Calculated properties

β-Si3N4 [P63/m], Au on Si's site, charge +1, spin 1, about C1 symmetry, nucleus: N with 3 Si at 1.76 to 1.77 Å, 2.5 Å from the atom with the most spin by DD-PBE0 on HSE06 geometries -> a_iso(¹⁴N) 7.74 MHz, nitrogen-14 anisotropic hyperfine parameter (A∥ − a)/2 6.30 MHz, ¹⁴N NQCC -0.56 MHz, atomic spin population (Voronoi partitioning) 0.229 electrons